DFT results

Al2Ga3N2As3 [R3m] by r²SCAN -> mean atomic volume 17.7 A^3/atom
Bi2O2S [Pnnm], (001) surface, 7.6 Å film by DFT-LDA -> electron affinity (EA) 3.60 eV